Calculated properties

Q: What does GFN1-xTB (tight binding) give for anti-CdI2-type Ti2O (P-3m1, #164)?
A: The DOS near EF (about ±0.4 eV) is 2.721 states/eV per atom.

Q: What does HSE06 hybrid DFT give for Ir7Ga (Fm-3m)?
A: The DOS near EF (about ±0.4 eV) is 0.541 states/eV per atom, the isotropic shear modulus μ (Hill approximation) is 214.9 GPa, the VRH-averaged elastic modulus E is 537.7 GPa, the C11 is 568.1 GPa, the C12 is 255.1 GPa and the C44 is 265.8 GPa.

Q: What does r2SCAN meta-GGA give for a H_i^0 center in monoclinic NiB (C2/c, #15) (32-atom cell)?
A: The DOS near EF (about ±0.4 eV) is 0.432 states/eV per atom.

Q: What does GFN1-xTB (tight binding) give for a V_Ge^0 center (site 3 of 4) in monoclinic Ge2Si3C2 (Cm, #8) (42-atom cell)?
A: The DOS near EF (about ±0.4 eV) is 0.225 states/eV per atom.

Task: estimate the optB88-vdW result for Ti2Ir13Rh (Amm2) (far pair).
Answer: DOS near EF (about ±0.4 eV) 0.783 states/eV per atom

Q: What does r2SCAN meta-GGA give for orthorhombic BiSn3Cu4 (Pmm2, #25)?
A: The DOS near EF (about ±0.4 eV) is 0.357 states/eV per atom.

Q: What does DFT-LDA give for a Mg_Ba^0 center in trigonal Ga3Mg6Ba2 (P31m, #157) (33-atom cell) (remark: doubtful: the cell's symmetry or starting geometry may have kept it from a lower structure)?
A: The DOS near EF (about ±0.4 eV) is 0.614 states/eV per atom.

Task: estimate the r²SCAN+SOC result for a V_Ga^0 center in hexagonal Bi3Ga3Zr10 (P-62m, #189) (32-atom cell).
Answer: DOS near EF (about ±0.4 eV) 0.707 states/eV per atom

Q: What does r2SCAN meta-GGA give for Sb substituting for Ge (site 4 of 4) in Sn5Ge7 (P-4m2) (1 in 14)?
A: The DOS near EF (about ±0.4 eV) is 0.209 states/eV per atom.

Task: estimate the rMGGAC result for a Sb_Hf^0 center in hexagonal ZrHfCSb (P63mc, #186) (32-atom cell).
Answer: DOS near EF (about ±0.4 eV) 0.457 states/eV per atom

Q: What does r2SCAN meta-GGA give for a V_Cr^0 center in tetragonal CrTi2CN2 (I4mm, #107) (30-atom cell) (remark: not the ground state)?
A: The DOS near EF (about ±0.4 eV) is 0.174 states/eV per atom, the electron spin polarization in an energy window around EF is -6.69 %, the M_tot per cell is 10.97 μB and the largest atomic spin magnetic moment is 2.353 μB.

Task: estimate the MS-PBEl result for Ni5Al3 (Cmmm).
Answer: DOS near EF (about ±0.4 eV) 0.451 states/eV per atom